- Hf<sub>2</sub>NiSi<sub>2</sub> in C2/m, monoclinic: hybrid DFT (HSE06) (remark: doubtful: it includes the strain energy of another functional's geometry) ΔE<sub>f</sub> -0.93 eV per atom
- Ti<sub>4</sub>Nb<sub>4</sub>Ir in I4/mmm, tetragonal: vdW-DF2 (remark: doubtful: it includes the strain energy of another functional's geometry) ΔE<sub>f</sub> -0.19 eV per atom
- Ca<sub>2</sub>ZnNSb in P2<sub>1</sub>/m, monoclinic: DFT (PBEsol) ΔE<sub>f</sub> -0.83 eV per atom
- Cs<sub>3</sub>ReO<sub>4</sub> in Imm2, orthorhombic: MACE-MPA-0 (machine-learned potential) ΔE<sub>f</sub> -1.74 eV per atom
- BaAu<sub>4</sub>Bi in F-43m, cubic: AM05 ΔE<sub>f</sub> -0.38 eV per atom
- WSTe in F-43m: hybrid DFT (HSE06) (remark: doubtful: it includes the strain energy of another functional's geometry) ΔE<sub>f</sub> -0.40 eV per atom
- Ag4In4Se3S5 in P1: hybrid DFT (HSE06) ΔE<sub>f</sub> -0.55 eV per atom
- HfZrTiPtAu<sub>2</sub>Al<sub>3</sub> in Pm, monoclinic: DFT (r2SCAN) ΔE<sub>f</sub> -0.82 eV per atom
- Pd<sub>8</sub>CdAu<sub>7</sub>Bi<sub>2</sub> in Cm, monoclinic: MACE-MPA-0 (machine-learned potential) ΔE<sub>f</sub> -0.15 eV per atom
- Ta<sub>2</sub>Nb<sub>2</sub>As<sub>3</sub>P<sub>5</sub> in P1, triclinic: DFT (PBEsol) ΔE<sub>f</sub> -0.69 eV per atom
- Pt<sub>4</sub>Ni<sub>3</sub>PdAu<sub>4</sub>Ga<sub>4</sub> in I4mm, tetragonal: DFT (PBEsol) ΔE<sub>f</sub> -0.32 eV per atom
- Fe4Si3Ge in Im-3m: DFT (PBEsol) ΔE<sub>f</sub> -0.45 eV per atom
- theta-TaN: SevenNet-0 (machine-learned potential) ΔE<sub>f</sub> -1.03 eV per atom [observed: TaN (phase not stated): formation enthalpy = -58.2 kcal/mol (298 K)]
- BaCa2Au2 in Cmc21: DFT (PBEsol) ΔE<sub>f</sub> -0.60 eV per atom
- WMoS<sub>3</sub>Se in Pmc2<sub>1</sub>, orthorhombic: r2SCAN+D3(BJ) ΔE<sub>f</sub> -0.94 eV per atom
- HfPt<sub>2</sub> in I4/mmm, tetragonal: optB88-vdW (remark: doubtful: it includes the strain energy of another functional's geometry) ΔE<sub>f</sub> -1.10 eV per atom
- WMn<sub>2</sub> in P6<sub>3</sub>/mmc, hexagonal: DFT (PBEsol) ΔE<sub>f</sub> -0.15 eV per atom
- Ti<sub>2</sub>Pd<sub>3</sub> in Cmcm, orthorhombic: hybrid DFT (HSE06) (remark: doubtful: it includes the strain energy of another functional's geometry) ΔE<sub>f</sub> -0.73 eV per atom
- Ti<sub>3</sub>SiC in Pnma, orthorhombic: hybrid DFT (HSE06) (remark: doubtful: it includes the strain energy of another functional's geometry) ΔE<sub>f</sub> -0.92 eV per atom
- Sc2AlN in P63/mmc: BLYP ΔE<sub>f</sub> -1.17 eV per atom
- Ba<sub>2</sub>Ag<sub>2</sub>S<sub>2</sub>Se in C2/m, monoclinic: PET-OMat-S+D3(BJ) (machine-learned potential) ΔE<sub>f</sub> -1.23 eV per atom
- Zr<sub>4</sub>CoNi<sub>3</sub>Si<sub>4</sub> in Pm, monoclinic: MS-PBEl (remark: doubtful: it includes the strain energy of another functional's geometry) ΔE<sub>f</sub> -0.88 eV per atom
- Ga7N3Sb3As in P1: DFT (PBEsol) ΔE<sub>f</sub> -0.08 eV per atom
- ScNbO4 in I41/a: DFT (LDA) (remark: doubtful: it includes the strain energy of another functional's geometry) ΔE<sub>f</sub> -3.48 eV per atom
- HfMnAu<sub>4</sub> in P4/mmm, tetragonal: BLYP (remark: doubtful: it includes the strain energy of another functional's geometry) ΔE<sub>f</sub> -0.23 eV per atom
- TaNbO<sub>5</sub> in Pmc2<sub>1</sub>, orthorhombic: MACE-MPA-0 (machine-learned potential) ΔE<sub>f</sub> -2.81 eV per atom
- EuRhAl4SiGe in I4/mmm: DFT (PBEsol) ΔE<sub>f</sub> -0.62 eV per atom
- Ca<sub>2</sub>ZnNBi in P2<sub>1</sub>/m, monoclinic: MACE-MPA-0 (machine-learned potential) (remark: doubtful: it relaxed to a cell whose proportions differ from the given one's by over 8%) ΔE<sub>f</sub> -0.71 eV per atom
- MgAl2Se4 in R-3m: r2SCAN+D4 (remark: doubtful: it includes the strain energy of another functional's geometry) ΔE<sub>f</sub> -1.14 eV per atom
- TiRh<sub>5</sub> in Cmmm, orthorhombic: hybrid DFT (HSE06) (remark: doubtful: it includes the strain energy of another functional's geometry) ΔE<sub>f</sub> -0.52 eV per atom
- Sn2PtS6 in C2/m, sheet, 1 layer: r2SCAN+rVV10 (remark: doubtful: it includes the strain energy of another functional's geometry) ΔE<sub>f</sub> -0.52 eV per atom
- Al3In5O12 in Imm2: SevenNet-0 (machine-learned potential) ΔE<sub>f</sub> -1.94 eV per atom